Computed values

Task: estimate the DFT (r2SCAN) result for In2NiSr (Cmcm, No. 63).
Answer: volume per atom 23.5 Å³/atom

Q: What does DFT (r2SCAN) give for SnTh2 (I4/mcm, No. 140)?
A: The volume per atom is 31.3 Å³/atom.

Task: estimate the DFT (r2SCAN) result for PaPt5 (F-43m).
Answer: intrinsic resistivity at 300 K 35.4 μΩ-cm

Q: What does DFT (r2SCAN) give for Li3Sn (R-3m)?
A: The enthalpy of formation is -0.38 eV/atom.